crystal  symmetry  system  functional  cleaving energy [J/m²]
monoclinic In3Ga3STe5  Cm  2D sheet, 1 ML  PET-OMat-S+D3(BJ) (machine-learned potential)  0.3
hexagonal ordered In0.5Ga0.5S  P63mc  2D sheet, 3L  PET-OMAD-S+D3(BJ) (machine-learned potential)  0.5
TaPtS2Se2  Cm  sheet, 2 layers  BEEF-vdW  0.2
rhombohedral UO2F2 (uranyl difluoride)  R-3m  2D sheet, 3L  r²SCAN+rVV10+SOC  0.2